Crystal & Symmetry & Case & Functional & Remark & Result \\
\hline
vapor-phase conversion of SiH$_{3}$N(CH$_{3}$)$_{2}$ and NH$_{2}$ into SiH$_{3}$N(CH$_{2}$)(CH$_{3}$) and NH$_{3}$ by an abstraction mechanism & - & - & r²SCAN-D4//ωB97X-D3(BJ) & the same calculation in ωB97M-V missed its lab check on activation energies & activation enthalpy at 298 K (from separated reactants, doublet path) -11.0 kJ/mol \\
decomposition of adsorbed Si(CH$_{3}$)$_{3}$(OC(CH$_{3}$)(CHC(CH$_{3}$)(O))) to adsorbed acetylacetonate and adsorbed Si(CH$_{3}$)$_{3}$ on Ni(111) & - & acac: acetylacetonate & RPBE//rev-vdW-DF2 & - & energy of the transition state relative to the gas-phase reactant 2.12 eV \\
InP (indium phosphide) & - & P$_\text{In}$–S$_\text{P}$ pair, in its lowest form at each charge & DFT-r2SCAN & - & relaxation volume (charge +1, Fermi level at the valence band top) -5.5 Å³; relaxation volume (charge +1, Fermi level at the conduction band bottom) 8.2 Å³; slope of the formation energy with tensile biaxial strain in the (001) plane (charge +1, Fermi level at the valence band top) 21 meV/%; slope of the formation energy with tensile strain under uniaxial stress along [110] (charge +1, Fermi level at the valence band top, minimum over orientations) -46 meV/%; slope of the formation energy with tensile strain under uniaxial stress along [110] (charge +1, Fermi level at the valence band top, maximum over orientations) 68 meV/% \\
amorphous In-Zn oxide (In:Zn = 1:1) & - & Zn atom (bonded to 4 O; 3.57 Å from the defect) at an O vacancy with one H 3.6 Å away (charge -1; as H on metal; the missing O was bonded to 1 In and 3 Zn; the metals nearest to the vacant site are In at 2.0 Å, Zn at 2.1 Å, In at 2.4 Å, In at 2.6 Å and Zn at 3.1 Å) & DFT-r2SCAN & not checked against measurements; a learned potential made the glass; it may ionize in a larger cell; metals trap two of the electrons, and in HSE06 such forms are almost never as stable as charge +1; without the cell's charged background, about 0.2 eV higher per unit of positive charge; with the core hole its sign may differ & initial-state Zn 1s binding-energy shift (relative to its element's mean in the defect-free film) -0.06 eV; initial-state Zn 1s binding-energy shift (relative to the same atom without the defect) 0.08 eV \\
m-zirconia & - & Y$_\text{Zr}$–Y$_\text{Zr}$ pair, charge -1, spin 1/2, about C1 symmetry, nucleus: Y with 7 O at 2.18 to 2.32 Å, part of the defect, 2.27 Å from the atom with the most spin & DD-PBE0 on HSE06 geometries & this charge is never the stable one & net spin on the atom (in its Voronoi cell) -0.005 electrons \\
Ge(SiH$_{3}$)(OH)F-SiH$_{3}$ + HO$_{2}$⁻ reaction in aqueous solution (Ge–Si bond oxidation, SiGe cluster model) & - & 3 further explicit waters, etchant at 1 mol/L, multistep oxidation & B3LYP-D4/C-PCM & this method missed its lab check; ωB97M-V's barriers for Ge and SiGe are far above those from measured etch rates & Gibbs energy rise at 25 °C (between the two points that set ωB97M-V's barrier) 43.2 kJ/mol \\
amorphous indium-gallium oxide (1:5 In:Ga) & - & Ga atom (neighbours O at 1.94, 1.94, 1.97, 2.00 and 2.26 Å; H at 1.65 Å; nearest metal Ga at 2.89 Å; 1.65 Å from the defect) at interstitial H (charge -1; as H on metal; nearest metals Ga at 1.6 Å, Ga at 1.7 Å, Ga at 2.7 Å, Ga at 3.1 Å and Ga at 3.1 Å) & HSE06 ΔSCF on r²SCAN geometries & not checked against measurements; a learned potential made the glass; usually not the lowest form at this charge; without the cell's charged background, about 0.2 eV higher per unit of positive charge & core-level Ga 2p binding-energy shift (relative to its element's mean in the defect-free film) -0.43 eV \\
amorphous indium-zinc oxide (1:3 In:Zn) & - & In atom (bonded to 6 O at 2.10 to 2.36 Å), defect-free, quenched sample 7 & DFT-r2SCAN & such values missed their lab check, which had only other elements; a learned potential made the glass & quadrupole coupling C_Q of ¹¹⁵In -178 MHz; field-gradient asymmetry η 0.62 \\
shorted capacitor of polar (Pca21) Hf0.5Zr0.5O2 (001) on Ti-ended TiN(111) and under Ir(111) & - & 8 cation planes thick, ordered alloy, rock-salt TiN and fcc Ir strained to fit the film, abrupt single-domain model, polarization counted from cubic fluorite, polarized away from the top interface & PBEsol on r²SCAN+rVV10 geometries & the same calculation in HSE06 missed its lab check; the top electrode is strained by up to 6.9%; the film became distorted at an interface & electron barrier (interface that the polarization points away from) 1.80 eV; electron barrier (interface that the polarization points toward) 0.37 eV; hole barrier (interface that the polarization points away from) 2.19 eV; hole barrier (interface that the polarization points toward) 3.61 eV \\
Si (silicon) & - & Pt$_\text{Si}$–S$_\text{Si}$ pair, charge -1, spin 1/2, about Cs symmetry, nucleus: Si with 3 Si at 2.34 to 2.52 Å, 1 S at 2.66 Å and 1 Pt at 2.79 Å, 2.79 Å from the atom with the most spin & PBEsol on HSE06 geometries & this charge is never the stable one & net spin on the atom (in its Voronoi cell) 0.010 electrons \\
(101)-oriented alpha-cristobalite SiO$_{2}$ with 4.9 Q3 Si-OH surface sites per nm² & - & band of the C-C stretch of CH2 bonded to two C (mixed with the bend of CH bonded to two C and Ir; 2 modes per cell) at the reacting site after the step O-H* + Ir(MeCp)(chd) → O-Ir(chd)* + MeCpH (chd = 1,3-cyclohexadiene), 1.6 nm² cell & rev-vdW-DF2 & not checked against measurements; the product may have lower forms & infrared intensity (per cell, field normal to the surface) 7.1 km/mol \\
AlN (aluminum nitride) & - & C$_\text{N}$–Sc$_\text{Al}$ pair, charge 0, spin 1/2, about C3v symmetry, nucleus: N with 4 Al at 1.88 to 1.90 Å, 3.16 Å from the atom with the most spin, mean of 6 alike & DFT-HSE06 & - & principal ¹⁴N hyperfine value (smallest in size) -0.20 MHz; principal ¹⁴N hyperfine value (middle in size) -0.50 MHz; principal ¹⁴N hyperfine value (largest in size) -0.55 MHz; core-polarization part of the isotropic ¹⁴N hyperfine coupling 0.01 MHz \\
reaction in water in which H$_{2}$O$_{2}$, acting with NH$_{3}$, oxidizes the Ge–Si bond of Ge(SiH$_{3}$)$_{3}$-SiH$_{3}$ (a molecular model of SiGe) & - & 3 further explicit waters, etchant at 1 mol/L, its parts already together, multistep oxidation & ωB97M-V/SMD//B3LYP-D4 & this method missed its lab check & electronic energy of the product complex relative to the separated reactants -441.1 kJ/mol \\
GaP (gallium phosphide) & - & point defect Ga$_\text{P}$, charge -2 & DFT-r2SCAN & such values missed their lab check, which had only other elements; one k-point can split like atoms by about 0.3 eV & initial-state Ga 2p binding-energy shift from the perfect crystal (one atom 0.0 Å from the defect's centre) -2.81 eV; initial-state Ga 2p binding-energy shift from the perfect crystal (mean over 4 atoms 2.3 Å from the defect's centre) -1.40 eV; initial-state P 2p binding-energy shift from the perfect crystal (mean over 11 atoms 3.9 Å from the defect's centre) -0.65 eV \\
clean (001)-oriented C54 TiSi$_{2}$ surface & - & surface Ti atom (bonded to 7 Si, and to N of the adsorbate; 0.1 Å below the adsorbate-free surface's top heavy atom) beside intact adsorbed NH, coverage 0.64 per nm² & RPBE ΔSCF on r²SCAN+rVV10 geometries & its lab check passed, but had no case like this; the thin slab distorts; the surface is metastable, as it has a lower form & core-level Ti 2p3/2 binding-energy shift (relative to the substrate's own line) 0.36 eV \\
amorphous gallium-zinc oxide (2:1 Ga:Zn) & - & O atom (bonded to 2 Ga and 1 Zn; 3.38 Å from the defect) at interstitial H (charge -1; as a hydroxyl; nearest metals Ga at 2.5 Å, Ga at 2.5 Å, Ga at 2.6 Å, Ga at 3.0 Å and Ga at 3.1 Å) & DFT-r2SCAN & such values missed their lab check; a learned potential made the glass; metals trap two of the electrons; includes a lasting rearrangement of the glass & quadrupole coupling C_Q of ¹⁷O 4.86 MHz; field-gradient asymmetry η 0.19 \\
H_i close to the Si(001)–Si$_{2}$N$_{2}$O boundary & - & 1.3 Å into the Si from interface 2, bonded to 2 Si at charge +1, bonded to 1 Si at charge -1 & DFT-r2SCAN & one site in one model; the same calculation in HSE06 missed its lab check & transition level above valence band of Si (+1/0) 0.59 eV; transition level above valence band of Si (0/-1) 0.70 eV \\
the gas-phase dissociative ionization e⁻ + SnMe3(NMe2) → SnMe3⁺ + NMe2 + 2 e⁻ & - & - & CCSD(T)//ωB97X-D3(BJ) & not checked against measurements & thermochemical threshold energy at 0 K 9.19 eV \\
bare (110) face of In$_{0.5}$Ga$_{0.5}$As & - & surface In atom (bonded to 2 As, and to F and Cl of the adsorbate; 0.7 Å below the adsorbate-free surface's top heavy atom) beside reacted ClF3 (split into Cl (on As and In), F (on Ga), F (on In) and F (on Ga and In)), coverage 0.69 per nm² & PBEsol ΔSCF on r²SCAN+rVV10 geometries & its lab check passed, but had no case like this; the alloy is an ordered stand-in; other products may be lower & core-level In 3d5/2 binding-energy shift (relative to the substrate's own line) 0.51 eV \\
cubic Cu (copper) & Fm$\bar{3}$m & Co_Cu–Mn_Cu defect pair, 108-site supercell, 2.56 Å apart, on lattice sites 2.53 Å apart, sharing 4 host neighbours, parallel moments & DFT-r2SCAN & - & change in the relaxation volume on pairing -0.4 Å³; largest displacement of a host atom 0.04 Å; Bader charge of Co 0.13 e; shortest Co-Cu distance 2.52 Å; displacement of Co off the lattice site 0.03 Å; Bader charge of Mn 0.70 e \\
reaction IrCp(CO)2* → IrCp(CO)* + CO* on Ir(211) precovered with 5.5 H per nm² & - & 1.82 nm² cell & harmonic transition-state theory on rev-vdW-DF2 & this method missed its lab check on clean surfaces' barriers; an adsorbate's ring lies on the surface, and has nearly left its metal; may be too fast, as any rise to the separated fragments isn't counted & log10 of the forward rate constant in s⁻¹ (200 °C) 12.4; log10 of the forward rate constant in s⁻¹ (300 °C) 12.5; log10 of the forward rate constant in s⁻¹ (400 °C) 12.6 \\
non-crystalline In–Ga–Zn oxide with [In]:[Ga]:[Zn] = 2:3:1 & - & Zn atom (bonded to 4 O; 2.70 Å from the defect) at an O vacancy (charge +2; the missing O was bonded to 2 Ga and 1 Zn; nearest metals Ga at 2.0 Å, Zn at 2.1 Å, Zn at 2.7 Å, Ga at 3.2 Å and Ga at 3.2 Å) & DFT-r2SCAN & not checked against measurements; a learned potential made the glass; includes a lasting rearrangement of the glass; without the cell's charged background, about 0.2 eV higher per unit of positive charge; with the core hole its sign may differ & initial-state Zn 1s binding-energy shift (relative to its element's mean in the defect-free film) 0.01 eV; initial-state Zn 1s binding-energy shift (relative to the same atom without the defect) 0.12 eV \\
amorphous indium-zinc oxide (1:2 In:Zn) & - & Zn atom (with a share of the trapped electrons; neighbours O at 1.92 and 1.98 Å; nearest metal Zn at 2.40 Å; 2.07 Å from the defect) at an O vacancy holding one H (charge -1; as H on metal; the missing O was bonded to 1 In and 3 Zn; nearest metals Zn at 1.9 Å, Zn at 2.1 Å, In at 2.3 Å, Zn at 2.4 Å and Zn at 2.8 Å) & LAK on r²SCAN geometries & such values missed their lab check; a learned potential made the glass; it may ionize in a larger cell; metals trap two of the electrons, and in HSE06 such forms are almost never as stable as charge +1 & quadrupole coupling C_Q of ⁶⁷Zn 46.0 MHz; field-gradient asymmetry η 0.31 \\
bare NiAl(110) & - & ordered monolayer of the thiol C7H8S (R-SH → RS* + ½ H2, R = benzyl), 3.46 molecules per nm², 2 per cell & rev-vdW-DF2 & this kind of calculation missed its lab check & monolayer thickness (from the uncoated surface's top atom to the molecules', not counting H) 6.2 Å \\